[HSE] amorphous HfO2 on amorphous SiO2, O atom (bonded to 1 H at 1.01 Å, 1 Si at 1.65 Å and 1 Hf at 2.24 Å; bonded to the added H; 0.2 Å into the amorphous HfO2 from the interface) at interstitial H (charge +1; 0.1 Å into the amorphous SiO2 from the interface) in a stack (remark: one small model of the interface): intrinsic-atomic-orbital (IAO) charge of O (ground state) = -0.80 e